DFT results

Compound	System	Theory	Remark	Result
amorphous HfO2 with 6.7 OH per nm²	reaction [C3H4F3S]* + HfCl4 → Cl* + [C3H4F3S]HfCl3 at a full inhibitor layer of CF3C2H4SH (bound by CF3C2H4SH + OH* → C3H4SF3* + H2O; 3.3 per nm²), less one molecule per cell,, 1.19 nm² cell	optB88-vdW//r2SCAN+rVV10	not checked against measurements; one patch of a glass that a learned potential made	reaction energy (from the separated reactants to the separated products) 0.75 eV
non-crystalline SiO₂ with 4.1 surface OH groups per square nanometer	reaction O-[C3H9Si]* + Cu(dmap)2 → O-Cu(dmap)* + [C3H9Si]dmap (Cu(dmap)2 = bis(1-dimethylamino-2-propoxo)copper) at a full inhibitor layer of (dimethylamino)trimethylsilane (bound by SiMe3(NMe2) + H* → SiC3H9* + C2H7N; 2.8 per nm²), less one molecule per cell,, 1.45 nm² supercell	ωB97M-V//r2SCAN+rVV10	not checked against measurements; one patch of a glass that a learned potential made; the slab has a lower form	reaction energy (from the separated reactants to the adsorbed products) 0.01 eV; reaction energy (from the separated reactants to the separated products) 0.69 eV